Computed values

r²SCAN predicts that ScTa4B6 (Cmmm) has a mean interband ε2 from 800 to 2500 nm of 32.
r2SCAN + spin-orbit coupling gives ScGaO3 (Pnma) a r2SCAN gap with the coupling of 5.20 eV.
r²SCAN gives TlIrTeO6 (Imma) a hole mass (along a) of 1.6 m_e, a hole mass (along b) of 2.4 m_e and a hole mass (along c) of 3.6 m_e.
r²SCAN gives phenakite-type Be2GeO4 a field gradient Vzz (Ge) of 2.60 ×10²¹ V/m², a field gradient's asymmetry (Ge) of 0.55, a quadrupole coupling size (Ge) of 12.3 MHz and a highest NQR line (Ge) of 2.00 MHz.